Simulation summary

## ordered ZnSe₀.₇₅Te₀.₂₅ in Pmm2
r2SCAN+rVV10 results
a: 4.114 Å
length of lattice vector b: 8.214 Å
c-axis lattice parameter: 5.607 Å
ρ_calc: 5.486 g/cm^3
mean nearest-neighbor separation: 2.529 Å
mean Se–neighbor distance (4 nearest neighbors): 2.513 Å

## AlB2-type manganese diboride, +1.12% [0001]/[11-20] shear strain
SevenNet-l3i5 (machine-learned potential) results
Γ-point frequency of the computational cell's topmost phonon branch: 898.7 cm^-1
total energy per atom referenced to zero strain: 0.133 meV/atom
τ_shear: 0.511 GPa

## ordered In₀.₅Ga₀.₅S in I4/mcm
LDA results
electronic density of states near the Fermi level (within about 0.2 eV): 0.068 states/eV per atom

## MgGe₅ in P-62m
SevenNet-0 (machine-learned potential) results
remark: without LO-TO splitting
highest optical phonon frequency at Γ: 162 cm^-1

## ZnCr₂ in I4/mmm, at the lattice parameters of Cr₂Al
PET-OMat-S (machine-learned potential) results
lowest q = 0 optical phonon frequency ν_opt (minus sign if imaginary): 148.4 cm^-1

## ZrMg₂O₄ in C2/m
PBEsol results
bulk modulus B_0: 136 GPa

## HfAuCl6 in P-1
LDA results
electronic density of states near the Fermi level (within about 0.2 eV): 0.582 states/eV per atom

## VTi₃Zr₂O₂ in Imm2
PBEsol+U results
electronic density of states near the Fermi level (within about 0.2 eV): 0.635 states/eV per atom